We ran rSCAN on orthorhombic GaB₃N₂As₂ (space group #25) and found that its computed smallest direct gap is 1.190 eV.

We ran PBE+U on rutile PdF2 (space group P42/mnm) and found that its density of states at the Fermi level is 0.784 states/eV per atom.

When tetragonal palladium (space group #139) is calculated with DFT (PBE), the density of states within about 0.2 eV of the Fermi level is 1.493 states/eV per atom and the mean Fermi velocity is 4.203 10⁵ m/s.

We ran DFT (PBE) on VWSi2 (space group Pmmm) and found that its density of states within about 0.2 eV of the Fermi level is 0.681 states/eV per atom, its mean Fermi velocity is 5.127 10⁵ m/s, its shear modulus (Hill average) is 87.32 GPa, its Young's modulus (Hill average) is 228.6 GPa, its Poisson's ratio (Hill average) is 0.309 and its longitudinal speed of sound in a polycrystal is 5.993 km/s.

When tetragonal ordered GaP₀.₅Sb₀.₅ (space group #115) (+1% biaxial strain in the (001) plane) is calculated with PET-MAD-S 1.6 (machine-learned potential), the volume is 24.6 Å³/atom.

We ran DFT (PBEsol) on tetragonal VNbO₄ (space group #113) (spins alternating (100) planes) and found that its largest spin moment on one atom is 1.344 μB and its energy relative to the ferromagnetic start is 151.5 meV per V atom.

When rhombohedral ordered Mg₀.₅Cd₀.₅Sn₀.₅Ge₀.₅O₃ (space group #146) (+3% biaxial strain in the (0001) plane) is calculated with vdW-DF-cx, the hole mass (harmonic mean over directions) is 1.984 m_e, the energy relative to the unstrained cell is 20.39 meV/atom and the mean in-plane stress, positive in tension is 9.239 GPa.

When monoclinic GeSi₂O₆ (space group #5) is calculated with DFT (PBE), the volume is 13.6 Å³/atom.

We ran GW (G0W0@PBE) on tetragonal ordered Sn₀.₅Si₀.₅C (space group #115) (+1.6% uniaxial strain along [100]) and found that its computed smallest direct gap is 2.474 eV.

When monoclinic ordered GeS₀.₅Se₀.₂₅Te₀.₂₅ (space group #6) is calculated with r²SCAN+rVV10, the volume is 23.8 Å³/atom.

When rhombohedral ordered In₀.₅Ga₀.₅AlSe₃ (space group #146) (+1.12% shear strain between [0001] and [1-100]) is calculated with PET-OMat-S (machine-learned potential), the energy relative to the unstrained cell is 0.146 meV/atom and the shear stress is 0.198 GPa.

When trigonal NbVN₂ (space group #156) is calculated with PET-OMAD-S (machine-learned potential) (remark: without LO-TO splitting), the highest zone-center phonon is 652 cm-1.